Calculated properties

tetragonal SrCaTe4(100) surface (#125), slab thickness = 6.8 Å by LDA (remark: doubtful: it includes the strain energy of another functional's geometry) -> surface energy σ 0.57 J m⁻²